Computed values

Ca2Zn3Al [P63/mmc], Mg substituting for Zn, 1 in 18; HSEsol; density of states within about 0.4 eV of the Fermi energy: 0.329 states/eV per atom
Hf2Ni2Sn [P42/mnm], (100) surface, 10.5 Å film; HISS; density of states within about 0.4 eV of the Fermi energy: 0.457 states/eV per atom
CN$_{5}$Nb$_{4}$V$_{2}$ [#156]; r2SCAN+D3(BJ)-ATM; density of states within about 0.4 eV of the Fermi energy: 0.325 states/eV per atom
NiRh$_{2}$Ru$_{7}$ [#156], Pt dopant on a Rh site (next to 6 Rh and 6 Ru), with 16.7% platinum; LDA; density of states within about 0.4 eV of the Fermi energy: 1.038 states/eV per atom
B$_{6}$Y [#221], Gd dopant on an Y site, site fraction 1/8; TM; density of states within about 0.4 eV of the Fermi energy: 0.165 states/eV per atom; spin polarization P close to the Fermi level: -27.35 %; net spin magnetisation per cell: 6.89 Bohr magnetons; largest local magnetic moment (spin contribution): 6.647 Bohr magnetons
Ni$_{6}$Sb [#123], Cu dopant on a Ni site (site 2 of 3), site fraction 1/24; optB86b-vdW; density of states within about 0.4 eV of the Fermi energy: 1.360 states/eV per atom; spin polarization P close to the Fermi level: -24.72 %; net spin magnetisation per cell: 5.766 Bohr magnetons; largest local magnetic moment (spin contribution): 0.507 Bohr magnetons
CoNi$_{6}$Pt [#25]; PBEsol; density of states within about 0.4 eV of the Fermi energy: 1.465 states/eV per atom; spin polarization P close to the Fermi level: -65.71 %; largest local magnetic moment (spin contribution): 1.848 Bohr magnetons
Ga$_{2}$Hf$_{6}$Ni [#189], Zr dopant on a Hf site (14-fold site), with 5.56% zirconium; PBEsol; density of states within about 0.4 eV of the Fermi energy: 0.962 states/eV per atom
ordered TiCoNiGa$_{0.5}$Al$_{0.5}$ [#115], neutral antisite Co on the Ti sublattice (site 2 of 2), simulation box of 32 atoms; vdW-DF2; density of states within about 0.4 eV of the Fermi energy: 0.909 states/eV per atom; spin polarization P close to the Fermi level: -11.24 %; net spin magnetisation per cell: 3.761 Bohr magnetons; largest local magnetic moment (spin contribution): 0.981 Bohr magnetons
AgGa$_{3}$Ge$_{4}$Sr$_{2}$ [#115], neutral Ga vacancy (5-fold site), simulation box of 30 atoms; HSE06; density of states within about 0.4 eV of the Fermi energy: 0.287 states/eV per atom
Nb$_{5}$Ta$_{4}$W [#38]; r2SCAN; density of states within about 0.4 eV of the Fermi energy: 1.234 states/eV per atom; mixing energy relative to Ta$_{2}$W$_{3}$ and Ta$_{2}$Nb$_{3}$ in the I4/mmm structure: 7.05 meV per atom
CHf$_{4}$O$_{2}$Zr$_{2}$ [#12]; vdW-DF3-opt1; density of states within about 0.4 eV of the Fermi energy: 0.752 states/eV per atom; mixing energy relative to Zr$_{6}$CO$_{2}$ and Hf$_{6}$CO$_{2}$ in the P$\bar{3}$1m structure: -1.036 meV per atom
Co$_{11}$Ni$_{2}$Pd$_{3}$ [#6], neutral Ni vacancy (next to 10 Co, 1 Ni and 1 Pd), simulation box of 32 atoms; PBEsol; density of states within about 0.4 eV of the Fermi energy: 1.001 states/eV per atom; spin polarization P close to the Fermi level: -64.30 %; net spin magnetisation per cell: 41.55 Bohr magnetons; largest local magnetic moment (spin contribution): 1.858 Bohr magnetons
Y2RuIr3Si4 [C222], In substituting for Si (site 2 of 3), 1 in 12; BEEF-vdW; density of states within about 0.4 eV of the Fermi energy: 0.503 states/eV per atom
AsBaGePd$_{2}$ [#139]; PBEsol; density of states within about 0.4 eV of the Fermi energy: 0.471 states/eV per atom
Ir$_{3}$Pt$_{3}$Ti$_{2}$ [#47], neutral antisite Ir on the Pt sublattice (next to 6 Ir, 2 Pt and 4 Ti), simulation box of 32 atoms; HSE12; density of states within about 0.4 eV of the Fermi energy: 0.297 states/eV per atom
CoGe$_{2}$Ir$_{2}$PtSi$_{6}$ [#6]; PBEsol; density of states within about 0.4 eV of the Fermi energy: 0.292 states/eV per atom; mixing energy relative to CoIrGeSi$_{3}$ and PtIrGeSi$_{3}$ in the R3m structure: 7.758 meV per atom
S$_{4}$Se$_{4}$Sn$_{3}$V [#10]; rVV10; density of states within about 0.4 eV of the Fermi energy: 0.416 states/eV per atom; spin polarization P close to the Fermi level: 32.21 %; largest local magnetic moment (spin contribution): 0.736 Bohr magnetons
Mo$_{3}$Rh$_{5}$ [#38], neutral Rh vacancy (site 2 of 3), simulation box of 32 atoms; r2SCAN+rVV10; density of states within about 0.4 eV of the Fermi energy: 0.788 states/eV per atom
S$_{2}$Ta [#166]; optB88-vdW; density of states within about 0.4 eV of the Fermi energy: 0.484 states/eV per atom
AuGaZr$_{4}$ [#124], neutral antisite Au on the Zr sublattice, simulation box of 24 atoms; HSE06; density of states within about 0.4 eV of the Fermi energy: 0.766 states/eV per atom
MoNi$_{5}$ [#65], Pd dopant on a Ni site (site 3 of 3), site fraction 1/30; r2SCAN+rVV10; density of states within about 0.4 eV of the Fermi energy: 1.022 states/eV per atom
AgAu$_{4}$Pd$_{3}$Sn$_{8}$ [#164], neutral antisite Ag on the Au sublattice (next to 1 Ag, 1 Pd and 6 Sn), simulation box of 48 atoms; HSE06; density of states within about 0.4 eV of the Fermi energy: 0.295 states/eV per atom
AlMo$_{2}$W$_{3}$ [#8]; optB88-vdW; density of states within about 0.4 eV of the Fermi energy: 0.574 states/eV per atom